Computed values

Formula & Case & Theory & Remark & NQCC C_Q for ¹⁷O [MHz] \\
\hline
a-InGaZnO₄ (low density, 4.75 g/cc) & O atom (bonded to 2 In and 1 Ga at 1.90 to 2.20 Å), defect-free, quenched sample 8 & LAK on r2SCAN geometries & such values missed their lab check; a learned potential made the glass & 4.89 \\